Simulation summary

## Cs₄RhPtF₁₂ (P3̄m1)
SevenNet-l3i5 (machine-learned potential) results
remark: without LO-TO splitting
highest zone-center phonon frequency: 550 cm-1

## Hg2BiI (R3m)
PET-MAD-S 1.6 (machine-learned potential) results
remark: without LO-TO splitting
highest zone-center phonon frequency: 127 cm-1

## ordered Mg₀.₅Zn₀.₅O (Pmn2₁), uniaxial [001] strain of -2.4%
rigid-ion Morse (force field) results
remark: without LO-TO splitting
highest zone-center phonon frequency: 695 cm-1

## Ta₃Mo₃N₄ (P4mm), uniaxial [110] strain of -0.5%
DFT (r2SCAN) results
remark: without LO-TO splitting
highest zone-center phonon frequency: 610 cm-1

## Fe₂CoNi₂ (I4mm)
MEAM (force field) results
remark: without LO-TO splitting
highest zone-center phonon frequency: 302 cm-1

## B2 W₀.₅Mo₀.₅, (001) in-plane biaxial strain of +1.5%
DFT (PBE) results
remark: without LO-TO splitting
highest zone-center phonon frequency: 176 cm-1

## fluorite-type PtIn₂
DFT (PBEsol) results
remark: without LO-TO splitting
highest zone-center phonon frequency: 139 cm-1

## Y₂O₂Te (yttrium oxytelluride) (I4/mmm), biaxially strained by +2% in the (001) plane, cell otherwise fixed
DFT (PBEsol) results
remark: without LO-TO splitting
highest zone-center phonon frequency: 488 cm-1

## YScN₂ (P4/mmm), uniaxial [110] strain of +1.6%
WC results
remark: without LO-TO splitting
highest zone-center phonon frequency: 525 cm-1

## HfSiO (P4/nmm)
DFT (PBEsol) results
remark: without LO-TO splitting
highest zone-center phonon frequency: 529 cm-1

## Ta2MoOs (Fm-3m), +1.5% biaxial strain in the (001) plane
DFT (PBE) results
remark: without LO-TO splitting
highest zone-center phonon frequency: 227 cm-1

## SnZnO₂ (P4mm)
PBE+D3(BJ) results
remark: without LO-TO splitting
highest zone-center phonon frequency: 515 cm-1